Computed values

At the harmonic transition-state theory on RPBE//rev-vdW-DF2 level, the dissociation of COH* into OH* and C* on Ni-terminated δ-Ni2Si(100) (lattice parameters b < a < c) shows a 200 °C forward rate constant, log10(k/s⁻¹) of 0.5, a 300 °C forward rate constant, log10(k/s⁻¹) of 2.7, a 400 °C forward rate constant, log10(k/s⁻¹) of 4.2 and a log10 of the reverse reaction rate per site in s⁻¹ at unit coverages and 300 °C of 1.1.
At the r2SCAN+rVV10 level, the etch step (*O)SiCl3 + HF(g) → *OH + SiCl3F(g) (HF breaking the last Si-O back bond; once the site has reacted with 1 HCl) on α-quartz SiO2(0001) with 9.7 geminal silanols per nm² (1.44 nm² cell) (remark: not checked against measurements) shows an energy of adsorption before reaction (negative = favourable) of -0.48 eV, an E_rxn (non-interacting products minus non-interacting reactants) of -0.44 eV, a ΔE (separated reactants → adsorbed products) of -0.94 eV and a desorption energy E_des of the volatile product of 0.50 eV.
According to r2SCAN+rVV10, Sb-doped puckered SnSe monolayer, Sb on the Sn sublattice, free-standing (remark: such values missed their lab check) has a (+/−) charge transition level above the VBM of 0.89 eV, a (+/−) charge transition level below the CBM of 0.50 eV and an absolute (+1/-1) transition level (vacuum level = 0) of -3.76 eV.
At the r2SCAN-D4//ωB97X-D3(BJ) level, the gas-phase protolysis TaCl5 + CH3OH → Ta(CH3O)Cl4 + HCl (remark: the same calculation in ωB97M-V missed its lab check on activation energies) shows a 298 K activation enthalpy for the singlet channel measured from the separated-reactant asymptote of -21.4 kJ mol⁻¹.
At the LC-ωPBE-D3(BJ)/SMD//B3LYP-D4 with no outer waters level, [Fe(H2O)6]^3+ + C2F3O2^- <=> [Fe(C2F3O2)(H2O)5]^2+ + H2O (aqueous) (ligand, in any protonation state: trifluoroacetate) (remark: the same calculation in ωB97M-V/SMD missed its lab check; the method's mean absolute error on like measurements is 8.8 log units) shows a base-10 logarithm of the binding constant K at 25 °C of 7.2.
At the HSE06 hybrid DFT level, an O vacancy with extra NH, near the a-HfO2/a-InGaZn4O7 interface (depth in a-HfO2 = 0.2 Å, relative to interface 1) (remark: one site in one model; a metastable level; the glass itself may hold the carrier; the passivant doesn't stay bonded at the defect; includes a wider rearrangement of the stack; this method missed its lab check) shows a defect level (+3/+2) above EV of a-InGaZn4O7 of 2.37 eV.
At the RPBE at r2SCAN's lattice level, the complex formed by a missing Hf atom and H at an interstitial site (v(Hf)–H(i)) in ordered Hf0.5Zr0.5O2 (Pc, #7) (polar orthorhombic phase, alternating Hf and Zr (001) layers, charge state -3, C1 symmetry) shows a H–O bond length at the defect of 0.972 Å and a H···O distance from the defect H atom to the nearest acceptor it points toward of 2.354 Å.
According to HSE06 hybrid DFT, Sm-doped m-Hf0.5Zr0.5O2 (P21/c), 18.8 cat% Sm, with 4.69% compensating O vacancies (unstressed, disorder represented by a single Hf13Zr13Sm6O61 quasirandom cell) (remark: not checked against measurements) has a tr(ε∞)/3 of 4.24.
At the LAK on r2SCAN geometries level, a Zn atom (neighbours O at 1.93, 1.94 and 1.99 Å; H at 1.72 Å; nearest metal Zn at 2.88 Å; 1.72 Å from the defect) at an O vacancy holding two H (charge 0; as two H on metals; the missing O was bonded to 2 In and 2 Zn; nearest metals Zn at 2.1 Å, In at 2.2 Å, Zn at 2.6 Å, In at 3.2 Å and Ga at 3.4 Å) in low-density amorphous structure of InGaZnO4 at 5.24 grams per cubic centimetre (remark: such values missed their lab check; a learned potential made the glass; includes a lasting rearrangement of the glass) shows a ⁶⁷Zn quadrupolar coupling constant C_Q of 16.3 MHz and a quadrupole asymmetry parameter η of 0.85.
According to ωB97M-V//PBE0-D3(BJ), the gas-phase reaction [Lu(OEt)3]2 → 2 Lu(OEt)3 (remark: not checked against measurements) has a reaction enthalpy for dissociation at 298 K of 302.2 kJ mol⁻¹, a Gibbs energy change on reaction at 298 K and 1 bar of 221 kJ mol⁻¹, a Gibbs energy change on reaction at 500 K and 1 bar of 163 kJ mol⁻¹ and a Gibbs energy change on reaction at 700 K and 1 bar of 106 kJ mol⁻¹.
According to RPBE ΔSCF on r2SCAN+rVV10 geometries, an N atom (in C4H12N2Si; bonded to 2 C and Si) of reacted SiH2(NMe2)2 (split into C4H13N2Si (on Ru) and H (on Ru)) on bare Ru(0001) (coverage 0.99 per nm²) (remark: its lab check passed, but had no case like this; other products may be lower) has a N 1s core-level binding energy relative to EF (calibrated against one experimental peak) of 398.20 eV.
At the LDA on r2SCAN+rVV10 geometries level, anatase TiO2 (112) (bulk I41/amd, free-standing slab, 6 cation layers) (2 H2O adsorbed on each surface per 29 Å² cell) (remark: not checked against measurements; these methods wrongly put other TiO2 phases below rutile) shows a total energy referenced to the bulk P42/mnm rutile phase and isolated H2O molecules (T = 0 K) of -223.1 meV per cation and a ΔE_bulk of the parent crystal vs. rutile (P42/mnm) of -35.8 meV per cation.
According to transition-state theory on ωB97M-V//r2SCAN+rVV10, the reaction O-H* + RuCpEt(CO)2 → O-RuEt(CO)2* + CpH (RuCpEt(CO)2 = dicarbonyl(cyclopentadienyl)(ethyl)ruthenium) on hydroxylated monoclinic ZrO2 (-111) surface with a bridging OH density of 4.5 nm⁻² (cell footprint 1.33 nm², gas pressure set to 10 Pa) (remark: not checked against measurements) has an activation energy from the local Arrhenius slope for gaseous product desorption at 250 °C of 0.94 eV and a base-10 logarithm of the product desorption rate constant in s⁻¹ at 250 °C of 8.5.
According to r2SCAN meta-GGA, amorphous Pd78Cu6Si16 (remark: not checked against measurements; a learned potential made the glass) has a density of 10.33 g/cm³ and a rough bulk modulus of 170 GPa.
At the LAK level, an O vacancy in a stack of monoclinic HfO2(001) sandwiched between TaN(001) electrodes (interface 1, 2.0 Å from the electrode's outermost plane, site bonded to 2 Hf and 1 Ta, 7.5×10¹³ /cm²) (remark: one site in one model; the defect moves or rebonds away from this site; only its sign was checked against measurements) shows a ΔΦB,n (> 0 when the effective work function increases) of 0.06 eV.
At the HSE06 at r2SCAN's lattice level, C at the O position (CO) in monoclinic HfO2 (q = +4, 3-coordinate O site, point group C1) shows an average distance between the defect C atom and 2 neighboring O atoms of 1.304 Å.
According to r2SCAN meta-GGA, amorphous Al3O3N with one added Zn atom (charge +2 e, most stable site in each amorphous cell, cell-averaged) (remark: a learned potential made the glass) has an atoms-in-molecules (AIM) charge on Zn of 1.24 e and a total spin moment of the cell of 0 μB.
At the r2SCAN-D4//ωB97X-D3(BJ) level, dissociative electron capture by gaseous PbOCl to give PbO + Cl⁻ (remark: not checked against measurements) shows a 0 K thermochemical threshold energy of -1.47 eV.
According to RPBE//r2SCAN+rVV10, the reaction C-H* + Hf(NMe2)4 → C-Hf(NMe2)3* + HNMe2 (ligand exchange on a hydrogen-ended surface) on diamond(111), with one H on each top C atom (cell cross-section 0.88 nm² parallel to the surface) (remark: not checked against measurements) has a reaction energy with both reactants and products at infinite separation of 2.78 eV and an energy of reaction from isolated reactants to isolated products, at the best site identified of 2.70 eV.
According to HSE06 ΔSCF on r2SCAN+rVV10 geometries, a surface O atom (bonded to 3 Mg, and to Ti of the adsorbate; 0.4 Å above the adsorbate-free surface's top heavy atom) beside intact adsorbed TiCl4 on hydroxylated MgO(111) (13.1 bridging OH/nm²) (areal coverage of 1.09 per square nanometer) (remark: its lab check passed, but had no case like this; a bond of the surface opens) has an O 1s core ionization energy (relative to the vacuum level of the surface with no adsorbate, calibrated using one experimental peak) of 533.13 eV and an O 1s binding energy shift relative to the substrate peak of 1.04 eV.
According to r2SCAN+rVV10//rev-vdW-DF2, solid Mo(C6H6)(CO)3 (molecular crystal, space group P21/m, 2 formula units per primitive cell) (remark: the same calculation in rev-vdW-DF2 missed its lab check on differences between like compounds) has a sublimation energy excluding zero-point and thermal contributions of 119.3 kJ mol⁻¹ and a ΔH_sub(298 K) of 112.3 kJ mol⁻¹.
According to harmonic transition-state theory on RPBE//rev-vdW-DF2, the reaction MoO2Cl2* + AlH2* → AlH2Cl* + MoO2Cl* on Mo(110) (remark: close to its periodic image, so may depend on the cell's size; only an estimate, as no saddle converged) has a log10 of the forward rate coefficient in s⁻¹ per surface site at 200 °C, for unit coverages of the reactants of 6.9, a log10 of the forward rate coefficient in s⁻¹ per surface site at 300 °C, for unit coverages of the reactants of 8.0, a log10 of the forward rate coefficient in s⁻¹ per surface site at 400 °C, for unit coverages of the reactants of 8.7 and a log10 of the reverse reaction rate per site in s⁻¹ at unit coverages and 300 °C of 3.2.
At the transition-state theory on r2SCAN+rVV10 level, tricarbonyl(cycloheptatriene)molybdenum adsorbed on a full inhibitor layer of butylphosphonic acid (bound by BuPO3H2 → PC4H10O3* + ½ H2; 5.6 per nm²) on clean TiN(100) (cell footprint 1.78 nm², gas pressure set to 10 Pa) (remark: not checked against measurements; with estimated vibrations) shows a common logarithm of the fraction of sites occupied by the intact molecule at equilibrium at 250 °C, disregarding reactions of -10.7.
At the r2SCAN ΔSCF level, H at an interstitial site (H(i)) in wurtzite BeO (charge +1, atom: O with 1 H at 0.96 Å and 3 Be at 1.68 Å, 1.0 Å from the defect) (remark: such values missed their lab check) shows an O 1s core-level shift (CLS) referenced to the ideal bulk crystal of 2.51 eV, an O 1s BE shift due to initial-state effects, relative to the perfect lattice of 2.22 eV and a final-state relaxation contribution to the O 1s BE shift from the perfect-lattice value of 0.29 eV.